Computed values

Within DFT-r2SCAN, the (100) ScZr2Zn5 surface (No. 139) (4.4 Å film) is found to have a calculated band gap of 0.00 eV. Within DFT-HSE06, Sc2C3N6 (No. 155) is found to have a formation energy of -0.79 eV per atom. the (11-20) Ba2AuSi surface (No. 160) (6.7 Å film) was studied in DFT-HSE06, where its calculated band gap equals 0.00 eV. A neutral gallium-site vacancy (V_Ga) in CsGaH4 (No. 62) (48-atom cell, from the pure elements) was studied in r2SCAN+D4 (remark: doubtful: it includes the strain energy of another functional's geometry), where its formation energy equals 2.18 eV. Within DFT-r2SCAN, a tin dopant on a magnesium site (Sn_Mg) (11-fold site) in Mg4Ag2Cu (No. 166) (1 in 16) is found to have a density of states within about 0.4 eV of the Fermi level of 0.309 states/eV per atom. Within DFT-HSE06, the (010) Pb5SnS6 surface (No. 12) (12.5 Å film) is found to have an ionization potential of 4.48 eV. A mercury dopant on a gallium site (Hg_Ga) (site 2 of 2) in CdGa4O7 (No. 15) (1 in 8) was studied in DFT-r2SCAN, where its lattice constant a equals 13.06 Å, its lattice constant b equals 9.184 Å, its lattice constant c equals 5.642 Å, its mean distance from the doped site to its 4 nearest neighbours equals 2.189 Å and its change in volume per atom equals 2.380 %. Sr2Pt3AgAl4 (No. 115) was studied in DFT-r2SCAN, where its density of states within about 0.4 eV of the Fermi level equals 0.505 states/eV per atom. Within DFT-HSE06, a cadmium dopant on a tin site (Cd_Sn) (next to 3 Au and 1 Sb) in Au2Sn2Sb (No. 36) (1 in 12) is found to have a density of states within about 0.4 eV of the Fermi level of 0.323 states/eV per atom. A nanosheet of CaCdI4 (No. 12) (1 layer) was studied in HSE06+D3, where its calculated smallest direct gap equals 3.649 eV and its hole mass (harmonic mean over directions) equals 0.828 m_e. A silicon dopant on a tellurium site (Si_Te) in tetradymite-type Bi2Te2Se (1 in 14) was studied in DFT (LDA) (remark: doubtful: the k-points may have missed a band edge, or a crossing of bands), where its calculated gap between filled and empty levels equals 0.225 eV. CaCu2Al2 (P4/nmm) was studied in r2SCAN-L, where its density of states within about 0.4 eV of the Fermi level equals 0.463 states/eV per atom.